DFT results

Compound & Space group & Case & Theory & Formation enthalpy [eV] \\
\hline
tetragonal Cs2TeCl4I2 & I4/mmm, tetragonal & neutral iodine on the tellurium site (ITe), 36-atom cell, from the pure elements & PET-OMat-S+D3(BJ) (machine-learned potential) & 2.31 \\